Simulation summary

Within r2SCAN, USiSe [I4/mmm] is found to have a DOS(EF) (with SOC) of 0.67 per eV per atom.
Ca₃CuIn₃Si₂ [P-62m] was studied in r2SCAN, where its L* equals 82, its CIELAB a* (+ red, − green) equals -3, its CIELAB yellow-blue coordinate b* equals 5 and its C*ab equals 6.
Within r²SCAN+rVV10 shifted to the HSE06 gap, RbMgScBr₆ [P-31c] is found to have a threshold energy for direct absorption of 1 per micrometer of 4.76 eV, a theoretical absorption onset energy minus bandgap of 0.01 eV, a threshold energy for direct absorption of 10 per micrometer of 4.82 eV, an α_direct at λ = 589 nm of 0.00 per μm and an ideal solar conversion efficiency of a 0.5 micron thick PV cell without phonon-assisted absorption of 0.0 %.
Within r²SCAN+U+rVV10, Rb2AgFeCl6 [Fm-3m] is found to have a mean Bader atomic volume of rubidium of 27.8 Å³, a mean Bader atomic volume of silver of 17.5 Å³, a mean Bader atomic volume of iron of 9.2 Å³ and a mean Bader atomic volume of chlorine of 28.9 Å³.